Compound & Symmetry & Theory & Shear modulus [GPa] & Young's modulus of elasticity [GPa] \\
\hline
Sc3SeS2 & Immm & r²SCAN & 55 & 139 \\
LiAgGa & P6̄m2, no. 187 & r²SCAN & 26 & 68 \\
VSbO5 & C2/c & r2SCAN+U & 41 & 99 \\
Mn₅Fe₄O₁₂ & P1̄, no. 2 & r2SCAN+U & 59 & 157 \\
Ba₃NiO₄ & R3c, no. 161 & r²SCAN & 35 & 92 \\
Mn₂InCr₃Se₈ & R3̄m, no. 166 & r²SCAN & 28 & 74 \\
MgHg₄S₅ & I4̄, no. 82 & r2SCAN+rVV10 & 14 & 40 \\
BiMg2GaN4 & Pmn21 & r²SCAN & 67 & 171 \\